bare noncrystalline HfO2, reaction Ru(tmm)(CO)3 → Ru(tmm)(CO)2* + CO (Ru(tmm)(CO)3 = tricarbonyl(trimethylenemethane)ruthenium) at a full inhibitor layer of aniline (bound by aniline → C6H6N* + H*; 1.7 per nm²), less one molecule per cell,, 1.19 nm² periodic slab, gas held at 10 Pa | transition-state theory on optB88-vdW//r2SCAN+rVV10 (remark: not checked against measurements; one patch of a glass that a learned potential made; the reference layer relaxed to a lower form; with estimated vibrations) | activation energy of the reaction from the adsorbed state, from the local Arrhenius slope at 250 °C 1.40 eV | log k (base 10, k in s⁻¹) for the surface reaction from the adsorbed state at 250 °C -0.4 | log10(k_rev/s⁻¹) at 250 °C 8.6 | E_a for desorption of the gaseous product (Arrhenius, 250 °C) 0.38 eV | lg(k_des/s⁻¹) for gaseous product desorption, T = 250 °C 11.3 | log10 of the reaction probability at 250 °C -8.1